DFT results

Crystal; Symmetry; Case; Method; Result
orthorhombic Ge1 Os1 S1; #31; -; r2SCAN+rVV10; average volume per atom 15.8 Å³ per atom
ScAlTeO6; P321; -; hybrid DFT (HSE06); "theoretical direct band gap 5.40 eV; theoretical energy gap including spin-orbit interaction 5.34 eV"
tetragonal Al2 Mg1 Se4; #82; bands: r2scan, direction: fastest, kelvin: 300, field: 100, length: 50; Monte Carlo on r2SCAN's valleys; electron mobility parallel to the electric field (Monte Carlo) 160 cm²/Vs
trigonal Al8 Hf3 N12; #157; -; DFT (r2SCAN); bulk modulus K 182 GPa